| compound | symmetry | theory | density of states within about 0.2 eV of the Fermi level [states/eV per atom] | mean Fermi velocity [10⁵ m/s] |
|---|---|---|---|---|
| ZrRhNiIn | F-43m | r2SCAN | 0.717 | 3.961 |